Simulation summary

bond scission in WOCl₄* giving WCl₄* + O* on Si-terminated tetragonal WSi₂(112) after adsorption of an additional 14.5 Si atoms nm⁻² (lateral cell area: 1.24 nm²) was studied in harmonic transition-state theory on RPBE//rev-vdW-DF2 (remark: the surface itself rearranges; an adsorbed state may be short-lived; the layer rearranges into a lower form than its reference; the barrier may be too high, as the path starts above the reactants' lowest state; the saddle has no imaginary mode on a rigid slab; the search may have missed a lower arrangement of the layer; further bonds break past the saddle), where its log10 of the reverse reaction rate per site in s⁻¹ at unit coverages and 300 °C equals -3.9. cyclo[CH(SiH₂)CHCHCHCH](ads) → cyclo[CH(SiH)CHCHCHCH](ads) + H(ads) on Si/Ti-terminated TiSi₂(131) (C54 structure, axes a < b < c) was studied in harmonic transition-state theory on RPBE//rev-vdW-DF2, where its log10 of the reverse reaction rate per site in s⁻¹ at unit coverages and 300 °C equals 4.2. Si₃H₈* → SiH₃SiH₂SiH₂* + H* on I-precovered, Si-terminated tetragonal MoSi₂(112) (5.6 I/nm²) (lateral cell area: 1.24 nm²) was studied in harmonic transition-state theory on optB88-vdW//rev-vdW-DF2 (remark: the same calculation in rev-vdW-DF2 missed its lab check on clean surfaces' barriers; the surface itself rearranges; the layer rearranges into a higher form than its reference, and a lower one may exist; the barrier may be far too high, as the path may not begin at the reactant's lowest pose; the search may have missed a lower arrangement of the layer), where its log10 of the reverse reaction rate per site in s⁻¹ at unit coverages and 300 °C equals 3.7. SiHSiH* → 2 SiH* on Rh(100) was studied in harmonic transition-state theory on RPBE//rev-vdW-DF2, where its log10 of the reverse reaction rate per site in s⁻¹ at unit coverages and 300 °C equals 2.4. the reaction Al(CH3)3* → Al(CH3)2* + CH3* on Al-terminated RuAl(100) precovered with 22.3 Ru per nm² (1.07 nm² cell) was studied in harmonic transition-state theory on RPBE//rev-vdW-DF2 (remark: the program warned about an electronic state; an adsorbed state may be short-lived; the surface itself rearranges; the layer rearranges into a lower form than its reference; the layer has a lower arrangement that the search missed; the layer is metastable; no saddle was found on the path), where its log10 of the reverse reaction rate per site in s⁻¹ at unit coverages and 300 °C equals 8.4. HCOOH* dissociation to COOH* + H* on Cl/Mo(321) with 7.2 Cl atoms/nm² (lateral cell area: 1.11 nm²) was studied in harmonic transition-state theory on RPBE//rev-vdW-DF2 (remark: the barrier may be too high, as the path starts above the reactants' lowest state), where its log10 of the reverse reaction rate per site in s⁻¹ at unit coverages and 300 °C equals 3.6. Within harmonic transition-state theory on RPBE//rev-vdW-DF2, the reaction HI* → H* + I* on Ru(0001) precovered with 1.3 dmpd per nm² (1.59 nm² cell, dmpd: 2,4-dimethylpentadienyl) (remark: the saddle is mainly another motion than the bond's breaking) is found to have a log10 of the reverse reaction rate per site in s⁻¹ at unit coverages and 300 °C of -7.5. Within harmonic transition-state theory on RPBE//rev-vdW-DF2, the reaction Ti(NH3)CpCl* → Ti(NH3)(Cp)* + Cl* on N/Ti-terminated TiN(100) (remark: a lower minimum than the products' lies just after the saddle) is found to have a log10 of the reverse reaction rate per site in s⁻¹ at unit coverages and 300 °C of 12.1. the reaction Ru(chd)(CO)3* → Ru(chd)(CO)2* + CO* on Ru/Si-terminated CsCl-type RuSi(110) (chd: 1,3-cyclohexadiene) was studied in harmonic transition-state theory on RPBE//rev-vdW-DF2, where its log10 of the reverse reaction rate per site in s⁻¹ at unit coverages and 300 °C equals -0.4 and its log10 of the reaction probability per gas-surface collision at 300 °C equals -10.9. the reaction Mo(NH2)Cp2* + H* → Mo(NH2)(Cp)* + CpH* on Mo/N-terminated β-Mo2N(001) was studied in harmonic transition-state theory on rev-vdW-DF2 (remark: this method missed its lab check on barriers; only an estimate, as no saddle converged), where its log10 of the reverse reaction rate per site in s⁻¹ at unit coverages and 300 °C equals -11.2. Within harmonic transition-state theory on optB88-vdW//rev-vdW-DF2, the reaction Ni(dmap)2* → Ni(dmap)* + dmap* on Ni/Si-terminated NiSi(111) precovered with 13.0 Si per nm² (1.54 nm² cell, dmap: 1-dimethylamino-2-propoxide) (remark: the same calculation in rev-vdW-DF2 missed its lab check on clean surfaces' barriers; the surface itself rearranges; the search may have missed a lower arrangement of the layer) is found to have a log10 of the reverse reaction rate per site in s⁻¹ at unit coverages and 300 °C of -17.5. Within harmonic transition-state theory on optB88-vdW//rev-vdW-DF2, the reaction Cu(P(CH3)3)(Cp)* → Cu(cyclo[CCHCHCHCH])(P(CH3)3)* + H* on Al/Cu-terminated θ-CuAl2(101) (remark: the same calculation in rev-vdW-DF2 missed its lab check on barriers) is found to have a log10 of the reverse reaction rate per site in s⁻¹ at unit coverages and 300 °C of 1.4 and a log10 of the reaction probability per gas-surface collision at 300 °C of 0.0. the reaction Ir(C2H4)(Cp)* → Ir(Cp)* + C2H4* on Ir(100) was studied in harmonic transition-state theory on RPBE//rev-vdW-DF2 (remark: close to its periodic image, so may depend on the cell's size), where its log10 of the reverse reaction rate per site in s⁻¹ at unit coverages and 300 °C equals -7.2. Within harmonic transition-state theory on RPBE//rev-vdW-DF2, the reaction Hf(N(CH3)2)4* → Hf(CH3NCH2)(N(CH3)2)3* + H* on Si-terminated HfSi(210) (axes b < c < a) is found to have a log10 of the reverse reaction rate per site in s⁻¹ at unit coverages and 300 °C of 5.0 and a log10 of the reaction probability per gas-surface collision at 300 °C of -20.1. Within harmonic transition-state theory on rev-vdW-DF2, the reaction Co(CO)2(NO)* → Co(CO)2* + NO* on Al/Co-terminated CoAl(110) (remark: this method missed its lab check on barriers; a ligand is bound by another atom than usual) is found to have a log10 of the reverse reaction rate per site in s⁻¹ at unit coverages and 300 °C of 4.2. Within harmonic transition-state theory on RPBE//rev-vdW-DF2, the reaction Al(CH3)3* → Al(CH3)2* + CH3* on Al/Sc-terminated Al3Sc(111) precovered with 3.0 (Cp) per nm² (2.03 nm² cell) (remark: the surface itself rearranges; may include a further rebuilding of the surface) is found to have a log10 of the reverse reaction rate per site in s⁻¹ at unit coverages and 300 °C of 1.8 and a log10 of the reactive sticking probability at 300 °C, assuming no blocking by the layer of -22.4.